Simulation summary

rev-vdW-DF2//r2SCAN+rVV10 gives MoCl5 adsorbed on a full inhibitor layer of phenylphosphonic acid (bound by PhPO3H2 → PC6H6O3* + ½ H2; 2.0 per nm²), less one molecule per cell, on pristine Mo(110) (1.54 nm² supercell) (remark: not checked against measurements; its electronic state is in doubt) a molecular adsorption energy (negative if bound) of -6.62 eV.
optB88-vdW//r2SCAN+rVV10 predicts that tetrakis(dimethylamido)hafnium adsorbed on a full inhibitor layer of (dimethylamino)dimethyl(octyl)silane (bound by SiMe2(nOct)(NMe2) → SiC11H26N* + CH3*; 1.3 per nm²), less one molecule per cell, on pristine W(110) (1.48 nm² supercell) (remark: not checked against measurements) has a molecular adsorption energy (negative if bound) of -1.33 eV.
r2SCAN+rVV10 gives tetrakis(dimethylamido)hafnium adsorbed on a full inhibitor layer of CF3C2H4SH (bound by CF3C2H4SH → C3H4SF3* + ½ H2; 5.7 per nm²) on bare Ru(0001) (1.57 nm² cell) (remark: not checked against measurements) a molecular adsorption energy (negative if bound) of -0.54 eV.
ωB97M-V//r2SCAN+rVV10 predicts that H2 adsorbed on a-HfO$_{2}$ surface terminated by OH (6.7 nm⁻²), with Ru(PhEt)(Et-chd) anchored through Ru to the O of a surface O-H group whose H has moved to the Et-chd ligand (1.19 nm² supercell) (remark: not checked against measurements; one patch of a glass that a learned potential made; the precursor's own reaction is doubtful) has a molecular adsorption energy (negative if bound) of -0.17 eV.
rev-vdW-DF2//r2SCAN+rVV10 gives tricarbonyl(1,3-cyclohexadiene)ruthenium adsorbed on a full inhibitor layer of acetylacetone (enol) (bound by Hacac → C5H7O2* + ½ H2; 2.7 per nm²), less one molecule per cell, on bare Cu(111) (1.48 nm² cell) (remark: not checked against measurements; the inhibitors move aside, over an unknown barrier) a molecular adsorption energy (negative if bound) of -0.76 eV.
rev-vdW-DF2//r2SCAN+rVV10 predicts that methoxo(methyl)bis(methylcyclopentadienyl)hafnium adsorbed on dried a-SiO$_{2}$ with strained, exposed Si sites and 1.4 free OH/nm² (1.45 nm² supercell) (remark: not checked against measurements; one patch of a glass that a learned potential made; the slab has a lower form) has a molecular adsorption energy (negative if bound) of -1.83 eV.
optB88-vdW//r2SCAN+rVV10 gives bis(ethylcyclopentadienyl)ruthenium adsorbed on a full inhibitor layer of acetylacetone (enol) (bound by Hacac + OH* → C5H7O2* + H2O; 2.5 per nm²) on disordered RuO2 layer on Ru(0001), with 3.8 OH per nm² (a model of ruthenium's native oxide) (1.57 nm² cell) (remark: not checked against measurements; its electronic state is in doubt; one patch of a glass that a learned potential made) a molecular adsorption energy (negative if bound) of -1.61 eV.
rev-vdW-DF2//r2SCAN+rVV10 gives tricarbonyl(trimethylenemethane)ruthenium adsorbed on a full inhibitor layer of aniline (bound by aniline → C6H6N* + ½ H2; 3.0 per nm²) on pristine Rh(111) (0.99 nm² supercell) (remark: not checked against measurements; its electronic state is in doubt; r2SCAN+rVV10's magnetism here may be an artefact) a molecular adsorption energy (negative if bound) of -0.65 eV.
r2SCAN+rVV10 predicts that tricarbonyl(trimethylenemethane)ruthenium adsorbed on a full inhibitor layer of benzaldehyde (bound by benzaldehyde → benzaldehyde*; 2.2 per nm²), less one molecule per cell, on clean TiN(100) surface (1.78 nm² supercell) (remark: not checked against measurements) has a molecular adsorption energy (negative if bound) of -1.04 eV.
rev-vdW-DF2//r2SCAN+rVV10 gives SiCl4 adsorbed on Si$_{0.5}$Ge$_{0.5}$(100)-(2×1):Cl (1 Cl per dimer atom) (1.22 nm² supercell) (remark: not checked against measurements; one random arrangement of the alloy) a molecular adsorption energy (negative if bound) of -0.26 eV.
r2SCAN+rVV10 gives tetrakis(dimethylamido)hafnium adsorbed on a full inhibitor layer of butylphosphonic acid (bound by BuPO3H2 + OH* → PC4H10O3* + H2O; 1.4 per nm²), less one molecule per cell, on amorphous WO$_{3}$ surface bearing 4.1 OH groups per square nanometer, a model of the native oxide on W metal (1.46 nm² supercell) (remark: not checked against measurements; one patch of a glass that a learned potential made) a molecular adsorption energy (negative if bound) of -1.66 eV.
rev-vdW-DF2//r2SCAN+rVV10 predicts that H2 adsorbed on amorphous Al2O3 with 7.2 OH per nm², carrying the product of O-H* + RuCpEt(CO)2 → O-RuEt(CO)2* + CpH (1.11 nm² supercell) (remark: not checked against measurements; one patch of a glass that a learned potential made; the precursor's own reaction is doubtful; the slab has a lower form) has a molecular adsorption energy (negative if bound) of -0.06 eV.